Calculated properties

Q: What does r²SCAN+rVV10 give for indium antimonide-I(100) surface?
A: The E_surf is 0.7 J/m2.

Task: estimate the the bands' velocities (r²SCAN, with PBEsol's spin-orbit correction) result for monoclinic KTlSc₃Te₆ in C2, #5 (spin-orbit: if heavy).
Answer: unscreened free-carrier plasma energy (r2SCAN meta-GGA, any SOC correction included) 1.83 eV